Simulation summary

Q: What does SCAN+rVV10 give for tetragonal lanthanum manganese cobalt phosphide La$_{2}$MnCo$_{3}$P$_{4}$ (#115) (lattice fixed to that of La$_{2}$MnIr$_{3}$P$_{4}$)?
A: The net spin moment is 0.48 μ_B/atom.

Task: estimate the PBEsol result for orthorhombic Fe-Co-Pt compound Fe$_{3}$Co$_{3}$Pt$_{2}$ (#69).
Answer: net spin moment 1.70 μ_B/atom

Task: estimate the r2SCAN+rVV10 result for rhombohedral Pt-Ni compound Pt$_{3}$Ni$_{4}$ (#146).
Answer: net spin moment 0.63 μ_B/atom

Q: What does r2SCAN give for trigonal sodium chromium chloride Na$_{3}$CrCl$_{6}$ (#163)?
A: The net spin moment is 0.30 μ_B/atom.